| Crystal | Space group | Method | Shifted branch point energy E_BP measured from the valence band edge [eV] |
|---|---|---|---|
| BaCd2P2 | P-3m1 | derived from HSE06 and from an estimate of the branch point (r2SCAN+rVV10) | 0.63 |
| In2ClF | Pmc2_1 | derived from HSE06 and from an estimate of the branch point (r2SCAN+rVV10) | -0.09 |